DFT results

Crystal & Symmetry & System & Theory & Remark & Result \\
\hline
AlB2-type TiB₂ & - & +3.38% [11̄00]/[112̄0] shear strain & r2SCAN & - & DOS within ~0.2 eV of EF 0.127 states/eV per atom; E_strained − E_unstrained 9.290 meV atom⁻¹; stress in shear 10.35 GPa \\
trigonal In₂P₂SnO₈ & P3̄ & - & HSEsol & - & calculated min. direct gap 3.798 eV \\
tetragonal Cs₂SF₂Br₄ & I4/mmm & - & PET-MAD-S 1.6 (machine-learned potential) & without LO-TO splitting & ω_max(Γ) 431 1/cm \\
La2YIn3S6 & C2/m & - & PBEsol & - & formation enthalpy -1.4 eV per atom \\
triclinic Pd₂Li₁₃ & P1̄ & - & PET-OMat-S (machine-learned potential) & - & lowest optical phonon frequency at Γ (imaginary shown as negative) 51.11 1/cm \\
rhombohedral Zn₂GaBiO₆ & R3 & - & PBEsol & - & bulk elastic modulus 172 GPa \\
orthorhombic PdAu₄ & Immm & - & PBEsol & - & DOS within ~0.2 eV of EF 0.314 states/eV per atom; Hill shear modulus 28.56 GPa; Hill-averaged Young's modulus 81.41 GPa; νH 0.425; longitudinal wave speed cL in a polycrystal 3.487 km s⁻¹; transverse sound velocity vt of the polycrystalline aggregate 1.258 km s⁻¹ \\
tetragonal ordered Sr₀.₅Ca₀.₅SnO₃ & P4/mmm & - & PBE0@PBE & - & calculated energy band gap 4.0 eV \\